[PBEsol] WSiGe [Pmmn, #59], (010) facet, 12.0 Å film: work function = 4.5 eV
[LDA] NbAs2 [C2/m, #12], (100) facet, 12.3 Å film: work function = 4.9 eV
[PBE] TaZrCu [I4mm], (100) surface, 8.6 Å film: work function = 3.8 eV
[r2SCAN] TaNbAsP [Pc], (010) surface, 4.8 Å film: work function = 4.6 eV
[PBE] Pd2Pt4Ge3 [Amm2, #38], (010) facet, 11.5 Å film: work function = 4.8 eV
[PBEsol] HfZrCN [R3m], (11-20) surface, 8.1 Å film: work function = 3.2 eV
[RPBE] Ag, film, in (0001) orientation,, about 7 Å thick, with In for the outermost Ag: work function = 3.5 eV
[PBEsol] MoP2 [Cmc21, #36], (010) facet, 11.1 Å film: work function = 4.8 eV
[PBEsol] Sc2In [P63/mmc, #194], (11-20) facet, 10.0 Å film: work function = 3.8 eV
[PBEsol] Mn2Al5 [P4/mbm, #127], (100) facet, 13.2 Å film: work function = 4.2 eV
[r2SCAN] MoPt2-type VPt2, (001) facet, 16.8 Å film: work function = 5.3 eV
[PBEsol] ordered MoTe1.5Se0.5, two-dimensional crystal (remark: doubtful): work function = 4.4 eV
[PBEsol] Nb2WMo2 [C2/m, #12], (110) facet, 8.5 Å film: work function = 4.2 eV
[PBE] ZrNbN2 [P-6m2], (11-20) surface, 6.1 Å film: work function = 3.7 eV
[PBE+D3(BJ)] ordered NiS0.5Te0.5 [R3m, #160], two-dimensional crystal, 1 layer (remark: doubtful): work function = 5.1 eV
[LDA] NaCrSSe [R3m, #160], (11-20) facet, 3.7 Å film: work function = 4.1 eV
[optB88-vdW] Ti2NbCN2 [P-3m1, #164], (10-10) facet, 7.9 Å film: work function = 4.2 eV
[PBE] HfZr2N3 [I4/mmm, #139], (001) facet, 6.9 Å film: work function = 2.2 eV
[r2SCAN] MnCo2 [P-3m1, #164], (0001) facet, 17.6 Å film (remark: doubtful): work function = 4.8 eV
[AM05] VNi2, film, in (010) orientation,, about 7 Å thick, with Mo for the outermost V: work function = 4.2 eV
[PBE] Ni3Al2Sb2 [Cm, #8], (010) facet, 7.9 Å film: work function = 4.6 eV
[optB86b-vdW] B19 WIr [Pmma], (001) surface, 9.7 Å film: work function = 5.3 eV
[LDA] MgIn2, (010) film, about 9 Å thick ({001} on the underlying tetragonal axes), with Cd for the outermost In: work function = 3.9 eV
[WC] corundum-type Ti2O3 [R-3c], (0001) surface, 6.9 Å film: work function = 2.6 eV [expt.: Ti2O3 (R-3c): work function 3.9 eV (single crystal, (10-12) face, UHV cleaved)]